Calculated properties

At the DFT-PBEsol level, intermetallic Zr3CoNi2Zn3 [P-62m] shows an elastic constant C13 of 135.7 GPa, an elastic constant C33 of 160.0 GPa, an elastic constant C44 of 76.26 GPa, a largest spin moment on one atom of 0.281 μB, a Poisson's ratio (Hill average) of 0.367 and a longitudinal speed of sound in a polycrystal of 5.096 km/s.

At the DFT-PBEsol level, ordered In0.4Al0.6As0.8P0.2 [R3m] shows an elastic constant C13 of 37.04 GPa, an elastic constant C33 of 130.1 GPa, an elastic constant C44 of 30.11 GPa, a Poisson's ratio (Hill average) of 0.281, a Vickers hardness (empirical estimate) of 5.206 GPa and a longitudinal speed of sound in a polycrystal of 5.083 km/s.